Simulation summary

crystal & symmetry & system & theory & calculated smallest direct gap [eV] & measured \\
\hline
MgCuAs & P63mc & - & HSEsol & 0.394 & - \\
(100)-oriented ordered Sr$_{0.5}$Ca$_{0.5}$Te$_{2}$ surface & P4/nbm, no. 125 & 10.3 Å thick film & DFT-HSE06 & 1.902 & - \\
double perovskite Sr$_{2}$YSbO$_{6}$ & - & - & DFT-r2SCAN & 4.831 & - \\
(110)-oriented RbKNaSb surface & F$\bar{4}$3m, no. 216 & 5.8 Å thick film & DFT-HSE06 & 0.525 & - \\
AgTlO2 & R-3m & (11-20) surface, 3.4 Å film & DFT-r2SCAN & 1.067 & - \\
(11$\bar{2}$0)-oriented Hf$_{3}$N$_{4}$ surface & R$\bar{3}$m, no. 166 & 8.5 Å thick film & HSE12 & 2.003 & bulk Hf3N4 (cubic Th3P4 type, I-43d): band gap 1.8 eV (nearly direct; spectroscopy combined with theory, soft X-ray spectroscopy) \\
AcAt$_{3}$ & P6$_{3}$/m, no. 176 & - & SCAN+rVV10 & 2.817 & - \\
BaHfSe$_{3}$ & Cmcm, no. 63 & - & HLE16 & 0.952 & - \\
(11$\bar{2}$0)-oriented Pb$_{3}$CdSnS$_{5}$ surface & R3m, no. 160 & 8.2 Å thick film & DFT-HSE06 & 2.085 & - \\
(100)-oriented LiVF$_{6}$ surface & C2/m, no. 12 & 11.3 Å thick film & DFT-HSE06 & 4.689 & - \\
In$_{3}$Ga$_{3}$SSe$_{5}$ & Cm, no. 8 & freestanding sheet, 1L & HSE06+D3 & 2.563 & - \\
ordered Mg$_{0.2}$Cd$_{0.2}$Hg$_{0.6}$S & R3m, no. 160 & - & DFT-HSE06 & 1.095 & - \\
CaZrO3 & R-3 & - & DFT (LDA) & 4.790 & - \\
Li2SnF6 & P42/mnm & (001) surface, 4.6 Å film & DFT-HSE06 & 8.072 & - \\
(010)-oriented ordered In$_{0.5}$Al$_{0.5}$P$_{0.5}$Sb$_{0.5}$ surface & Cc, no. 9 & 4.2 Å thick film & evGW0@r2SCAN & 3.452 & - \\
(010)-oriented Lu$_{2}$S$_{2}$Te surface & Immm, no. 71 & 13.1 Å thick film & DFT-HSE06 & 2.740 & - \\